Calculated properties

1. reaction HCOCl(g) + e⁻ → ClCO⁻(g, weakly bound fragment complex) + H(g): r2SCAN-D4//ωB97X-D3(BJ) (remark: not checked against measurements) thermochemical threshold at 0 K 0.74 eV
2. third transition state in the aqueous cleavage of the Si-C bond of SiF3-CH3 (a cluster model of a low-k organosilicate) by acid hydrolysis with H3O⁺, 3 further explicit waters, etchant at 1 mol/L, associative path; at this point: Si-O breaks: ωB97M-V/SMD//B3LYP-D4 Si–C(leaving group) Wiberg bond index 0.81, partial charge on the central Si from IAO population analysis 1.93 e, IAO charge on the leaving C -0.94 e